Calculated properties

* Ni2PdCuIn2 (P3m1): MACE-MPA-0 (machine-learned potential) lowest optical phonon frequency at Γ (imaginary shown as negative) 79.15 cm-1